DFT results

Formula  Symmetry  Theory  Theoretical least direct gap by G0W0 with spin-orbit coupling [eV]  Theoretical excess of the least direct gap over the band gap by G0W0 with spin-orbit coupling [eV]
Sr₂PbF₆  P-3m1, No. 164  G₀W₀@r²SCAN (with r²SCAN's spin-orbit coupling added)  7.69  0.36